{"compound": "RbAgGaF5", "space_group": "Pmmm", "system": "on the lattice of RbKGaF5", "method": "DD-RSH-CAM", "theoretical band gap Eg [eV]": 9.50}
{"compound": "rhombohedral Ga2Al3PAs4", "space_group": "R3m, rhombohedral", "method": "HSE06", "theoretical band gap Eg [eV]": 1.83}
{"compound": "monoclinic CaSb2O6", "space_group": "C2/m, monoclinic", "method": "optB86b-vdW", "theoretical band gap Eg [eV]": 1.67, "experimental value": "CaSb2O6 (layered structure, P-31m): band gap 3.6 eV"}
{"compound": "SnSi4", "space_group": "C2/m", "system": "on the lattice of GeSi4", "method": "r²SCAN", "theoretical band gap Eg [eV]": 0.17}
{"compound": "triclinic Li2ScTlS2Se2", "space_group": "P1, triclinic", "system": "under uniaxial strain of -1.5% in the [010] direction", "method": "DD-r2SCANH", "theoretical band gap Eg [eV]": 2.99}
{"compound": "monoclinic Cs3Rb3H3Br2Cl", "space_group": "Cm, monoclinic", "method": "DD-PBE0+SOC", "theoretical band gap Eg [eV]": 5.88}
{"compound": "monoclinic Pd6AgAu3In2", "space_group": "Cm, monoclinic", "method": "MS-PBEl", "theoretical band gap Eg [eV]": 0.00}
{"compound": "tetragonal InPtAl5", "space_group": "P4/mmm, tetragonal", "method": "HSE06", "theoretical band gap Eg [eV]": 0.00}